Computed values

With r²SCAN, we obtain for the (10-10) LaNi2Ga surface [R-3m] (12.0 Å thick) a computed band gap of 0.00 eV.
Calculations on AgAuAl2O4 [P-6m2] with HSE12s yield a computed band gap of 1.65 eV.